Computed values

[DFT (PBEsol)] Ruddlesden-Popper Cu2F7K3, neutral potassium vacancy (V_K) (12-fold site), supercell size: 24 atoms: density of states within about 0.4 eV of the Fermi level = 0.312 states/eV per atom, net spin moment of the cell = 0.009 μB, largest spin moment on one atom = 0.277 μB
[r2SCAN meta-GGA] Au3Sn in Cmcm, no. 63: density of states within about 0.4 eV of the Fermi level = 0.369 states/eV per atom